Computed values

HSE06 hybrid DFT predicts that SrLa$_2$PbO$_6$ (space group R$\bar{3}$, rhombohedral) has a K$_0$ of 88 GPa.

MACE-MPA-0 (machine-learned potential) gives CoPdO3 (space group R3) (R3 order with 62% unlike pairs) a K$_0$ of 160 GPa.

PET-OMat-S (machine-learned potential) predicts that TaMoCo$_3$Ni$_3$ (space group Amm2, orthorhombic) has a K$_0$ of 228 GPa.

MACE-MPA-0 (machine-learned potential) gives Nb$_4$WCr$_3$N$_4$ (space group Amm2, orthorhombic) a K$_0$ of 295 GPa.